First-principles data

| formula | symmetry | case | functional | remark | result |
|---|---|---|---|---|---|
| alpha-Al2O3 | R-3c | Hf on Al's site next to a vacancy of Al, charge -1, spin 1/2, about C1 symmetry, nucleus: O with 3 Al at 1.76 to 1.84 Å, 2.7 Å from the atom with the most spin | HSE06 hybrid DFT | - | principal ¹⁷O hyperfine value (smallest in size) 0.13 MHz; principal ¹⁷O hyperfine value (middle in size) 0.17 MHz; principal ¹⁷O hyperfine value (largest in size) -12.4 MHz; core-polarization part of the isotropic ¹⁷O hyperfine coupling 3.13 MHz |
| Mn diffusion along the coincidence interface of Cu(111) with Mo(110) | - | matched at 10:8 surface cells, rotated by 5.3°, Mo strained by 0.3% and -1.7% | r2SCAN meta-GGA | this method missed its lab check; an idealized interface | activation energy including any defect formation (along [-101]) 1.78 eV; activation energy including any defect formation (along [1-21]) 1.70 eV; activation energy in the easiest direction minus the bulk's -0.18 eV; activation energy in the easiest direction minus the bulk's, plus the segregation energy -0.33 eV |
| Rh(CH2CHCH2)2* + H* → Rh(CH2CHCH2)* + CH3CHCH2* on Rh(100) | - | - | rev-vdW-DF2 | this method missed its lab check; the saddle is only one stage's, and another may be higher; DFT didn't follow the whole path | activation barrier from the separately adsorbed reactants 0.88 eV |
| MgF2 (110) | - | ligand transfer F* + GaCl3 → Cl* + GaFCl2, which hands Cl to a top Mg atom (originally bonded to 5 F), 1.58 nm² cell | rev-vdW-DF2//r2SCAN+rVV10 | r2SCAN+rVV10 missed its lab check on barriers; no saddle was found; the ligand ends on another atom | activation barrier (from the adsorbed state) 2.14 eV |
| Ru2Al3 | I4/mmm | Ta migration by the vacancy mechanism, starting from Ta on Ru's site and a vacancy of Ru, whose lowest pair has Ta moved to Al's site, rich limits set by the pure elements or spontaneous vacancies, ignoring other compounds | RPBE on r2SCAN geometries | the same calculation in r2SCAN missed its lab check; an upper bound; diffusion in real samples may be far faster | activation energy of diffusion with equilibrium vacancies (Ru-rich) 5.21 eV; activation energy of diffusion with equilibrium vacancies (Al-rich) 3.52 eV |
| interstitial H in amorphous In-Mg oxide (In:Mg = 5:1) | - | 145-atom sample no. 2, Fermi level at the conduction band minimum, against ½H2 | HISS | a learned potential made the glass; not checked against measurements; includes a lasting rearrangement of the glass | formation energy at the most stable site (charge -1, as a hydroxyl beside two trapped electrons) -0.43 eV |
| tetragonal AlInP2 | P-4m2 | platinum at an interstitial site (Pt_i) | r2SCAN with HSE06 band edges | a lower state may be missing; a charge may not be stable | highest stable charge 2 e |
| GaAs | - | arsenic-on-gallium antisite defect adjacent to boron substituting for gallium (As_Ga–B_Ga), charge +1, Cs symmetry | RPBE at r2SCAN's lattice | - | mean distance from B to 4 As neighbours (for the defect's B, 64-site cell, one k-point) 2.145 Å |
| cubic Mo | Im-3m | Ge randomly substituted for Mo, 12.0 per 100 lattice sites | r2SCAN on PBEsol geometries | - | density of states at the Fermi level 0.55 states/(eV atom) |
| the gas-phase abstraction WH2Cp2 + Br → WHCp2 + HBr | - | - | ωB97X-D3(BJ) | - | Hirshfeld charge on the W in the first product 0.20 e; Br-H distance (new bond in the second product) 1.42 Å; Br-H Mayer bond order (new bond in the second product) 0.99; Hirshfeld charge on the Br in the second product -0.10 e |
| densified vitreous SiO2 | - | reaction Si-O + NH3 → Si-NH2 + H-O of one molecule with one Si-O bond, at the bond with the lowest transition state found | PBE0-D3(BJ) on r2SCAN+rVV10 geometries | barely checked against measurements; the glass is a bond-switching model; probably about 0.2 eV too low, to judge by coupled cluster on molecules | activation barrier (from the molecule's lowest state beside the bond) 0.87 eV |
| splitting of surface-bound WO2Cl2 into adsorbed WOCl2 and one oxygen adatom on the silicon-terminated (112) face of tetragonal WSi2 precovered with 5.6 iodine atoms per square nanometer | - | 1.24 nm² cell | r2SCAN+rVV10//rev-vdW-DF2 | the same calculation in rev-vdW-DF2 missed its lab check on clean surfaces' barriers; the surface itself rearranges; the layer rearranges into a lower form than its reference; an adsorbed state may be short-lived; counts from the reactant's rearranged layer; the top may be too high, as its layer is in a higher form than the reactant's; may include a further rebuilding of the surface | activation barrier from the adsorbed reactant 0.79 eV |
| Sc-N bond breaking by H3PO4(aq) in ScN modeled as a ScCl2(H2O)-NHSc(OH)2(H2O) cluster | - | 3 further explicit waters, etchant at 1 mol/L, a path on which the metal first binds the new group | r2SCAN-D4/SMD//B3LYP-D4 | this method missed its lab check; rough, as its top isn't a saddle; the metal has fewer neighbors than in many solids, so may react far more easily than its film; the metal may hold too few waters; ωB97M-V's barriers on metals are below measured ones; forms with a further bridge, which can be much lower, were left out | Gibbs energy barrier at 25 °C (largest rise from the reactants or any minimum reached first, even off the path) 67.6 kJ/mol; log10 of the Eyring rate per bond in s⁻¹ (25 °C, 1 mol/L of etchant) 0.9 |
| orthorhombic MgZnO2 (Pmc2₁) doped with Ga at 3.12% of the Zn sites, i.e. 6.6×10²⁰ Ga per cm³ | - | ordered alloy, periodic array of neutral dopants, at the undoped r2SCAN lattice, no spin-orbit coupling | LAK on r2SCAN geometries | the same calculation in HSE06 missed its lab check | optical effective mass along a (undoped host with as many electrons in rigid bands) 0.432 m_e; optical effective mass along b (undoped host with as many electrons in rigid bands) 0.449 m_e; optical effective mass along c (undoped host with as many electrons in rigid bands) 0.442 m_e |
| P42/nmc tetragonal Hf0.5Zr0.5O2, Na on 6.25% of cation sites, compensating O vacancies on 4.69% of O sites | - | stress-free, one quasi-random Hf15Zr15Na2O61 cell | HSE06 hybrid DFT | not checked against measurements; the tetragonal cell is distorted, and is tetragonal only on average | shortest edge of the pseudocubic cell 5.099 Å; middle edge of the pseudocubic cell 5.105 Å; longest edge of the pseudocubic cell 5.122 Å |
| vanadium-doped 2H-WS2 (P63/mmc) at a doping level of 5.7×10²⁰ atoms/cm³ (3.12% W-site substitution) | - | bulk layered crystal, periodic array of neutral dopants, at the undoped r2SCAN+rVV10 lattice, no spin-orbit coupling | HSE06 on r2SCAN+rVV10 geometries | not checked against measurements | mean energy of the V d level in the conduction band (above the valence band edge) 2.25 eV; bottom of the V d level in the conduction band (above the valence band edge) 2.24 eV; top of the V d level in the conduction band (above the valence band edge) 2.27 eV; filling of the V d level in the conduction band 0.0 %; share on V of the V d level in the conduction band 26 % |